Computed values

MnO(SO4) (#2) / r2SCAN+U / volume: 12 Å³/atom
yttrium palladium silver germanide (Y2Pd3AgGe4) (#115) / DFT-r2SCAN / volume: 19 Å³/atom
promethium terbium indium selenide (Pm2TbIn3Se6) (#12) / r2SCAN+rVV10 / volume: 29 Å³/atom
rubidium indium neptunium iodide (RbIn2NpI6) (#146) / r2SCAN+rVV10 / volume: 47 Å³/atom
Hf5Rh4Zn (P4/mmm) / DFT-r2SCAN / volume: 17 Å³/atom
thorium magnesium germanide (ThMgGe2) (#139) / DFT-r2SCAN / volume: 23 Å³/atom
RbTl2PuI6 (R3) / r2SCAN+rVV10 / volume: 47 Å³/atom
intermetallic WNi2RhPt2 (#26) / DFT-r2SCAN / volume: 14 Å³/atom